Calculated properties

Formula & Symmetry & Functional & Result \\
\hline
MgTiRhPt & F$\bar{4}$3m & DFT (r2SCAN) & electrons per atom (filled shells, Ti 3d) 2.8; band centre from the Fermi level (filled shells, Ti 3d) -2.94 eV; electrons per atom (filled shells, Rh 4d) 8.6; band centre from the Fermi level (filled shells, Rh 4d) -2.98 eV; electrons per atom (filled shells, Pt 5d) 9.1; band centre from the Fermi level (filled shells, Pt 5d) -4.36 eV \\
Sc$_{6}$Te$_{2}$Se & C2/m & DFT (r2SCAN) & shear modulus 43.1 GPa; Young's modulus 108 GPa; Poisson ratio 0.26; density 4.89 g/cm³; hydrostatic bulk modulus 73.3 GPa; universal anisotropy index 0.68 \\
La$_{3}$Mg$_{4}$Pd$_{4}$ & Immm & DFT (r2SCAN) & colour CIELAB (L*) 78; colour CIELAB (a*) 2; colour CIELAB (b*) 6; colour CIELAB (C*) 6 \\
LaCH & C2/m & DFT (r2SCAN) & nearest neighbours (C–C) 1.30 Å; nearest neighbours (La–H) 2.44 Å \\
UHg$_{2}$F$_{6}$ & P$\bar{3}$1m & r2SCAN+rVV10 & sizes of spin moments (with spin-orbit coupling, U) 0.80 μB; net spin moment (with spin-orbit coupling) 0.94 μB per formula unit \\
CsRu$_{2}$O$_{8}$ & R$\bar{3}$m & DFT (r2SCAN) & quadrupole coupling size (Ru) 24.7 MHz; highest NQR line (Ru) 7.40 MHz \\
Sc$_{3}$Ni$_{4}$Sn$_{4}$ & Immm & DFT (r2SCAN) & states at the Fermi level 0.57 per eV per atom \\
LaC$_{2}$ & C2/c & DFT (r2SCAN) & mean Bader basin volume (La) 20.9 Å³; mean Bader basin volume (C) 15.5 Å³ \\